Calculated properties

chalcopyrite copper gallium selenide by DFT (r2SCAN) -> m_h* (harmonic average over directions) 0.150 m₀ [experimental value: hole mass 1.2 m_e]
zirconium mononitride (P6_3/mmc, no. 194) by DFT-PBE -> D(E) averaged from about 0.4 eV below to about 0.4 eV above E_F 0.367 states/eV per atom
Ag2GaAlSe4 (I-4, no. 82) by DFT-PBEsol -> lattice constant a 5.914 Å, c-axis lattice parameter 11.06 Å, density ρ 5.393 g/cm3, average nearest-neighbor distance 2.458 Å, average nearest-neighbor distance around Se (CN = 4) 2.510 Å
Co2AgPd (P-6m2, no. 187), (1,1) superlattice by EAM (force field) -> single-crystal elastic constant C44 41.87 GPa, ν_H 0.358, polycrystalline longitudinal sound velocity 4.771 km/s, polycrystalline shear wave velocity 2.244 km/s, Debye temperature Θ_D from the average sound velocity 314.0 K